[PBEsol] two-dimensional TaOF2 monolayer with the NbOI2-type lattice, initialized with a polar distortion and relaxed (remark: the same calculation in r2SCAN+rVV10 missed its lab check; it has no polar well): ferroelectric displacement of the metal cations along the M–O chain axis = 0.000 Å
[r²SCAN+rVV10] an NbOI2-type monolayer of NbOClBr (Cl above, Br below), relaxed from a polar start (remark: this method missed its lab check): ferroelectric displacement of the metal cations along the M–O chain axis = 0.115 Å
[LDA] an NbOI2-type monolayer of HfOBr2, relaxed from a polar start (remark: the same calculation in r2SCAN+rVV10 missed its lab check; it has no polar well): ferroelectric displacement of the metal cations along the M–O chain axis = 0.000 Å
[r²SCAN+rVV10] two-dimensional HfOI2 monolayer with the NbOI2-type lattice, initialized with a polar distortion and relaxed (remark: this method missed its lab check; it has no polar well): ferroelectric displacement of the metal cations along the M–O chain axis = 0.000 Å